Simulation summary

At the DFT-r2SCAN level, indium phosphate (I4$_{1}$/amd, tetragonal) (T = 300 K) shows a phonon thermal conductivity of 7.8 W/(m K), a lattice contribution to thermal conductivity in the isotopically pure limit of 7.8 W/(m K), a κ$_{lat}$ (grain size 100 nm) of 5.9 W/(m K), a lattice thermal diffusivity of 3.1 mm²/s, an isochoric heat capacity Cv of 2.52 MJ/(m³ K) and an anharmonic phonon linewidth as a percentage of phonon frequency (weighted by heat capacity) of 1.8.